SrSbO2Te [Cmcm] by r2SCAN meta-GGA -> mean Bader charge (Sr) 1.59 e, mean Bader charge (Sb) 1.84 e, mean Bader charge (O) -1.36 e, mean Bader charge (Te) -0.72 e
Cm2Cu2I [P-6m2] by r2SCAN+rVV10 -> nearest neighbours (Cu–Cu) 2.39 Å, nearest neighbours (Cm–Cu) 2.95 Å, nearest neighbours (Cm–I) 3.43 Å